First-principles data

atomic oxygen adsorbed on the Ir(111) surface with 1.9 preadsorbed acetylacetonate ligands per nm², 1.61 nm² cell, acac: acetylacetonate
functional: rev-vdW-DF2
closest O(ads)–Ir(surf) contact: 2.06 Å